rev-vdW-DF2 run on bare Ni(111), ordered monolayer of the carboxylic acid C7H5F9O2 (R-COOH → RCOO* + ½ H2, R = 1H,1H,2H,2H-perfluorohexyl), 2.4 molecules per nm², 1 per cell (remark: not checked against measurements; uncertain by about 0.2 μB) finished: spin moment change Δm_s of the FM slab on coating = 0.2 μB per molecule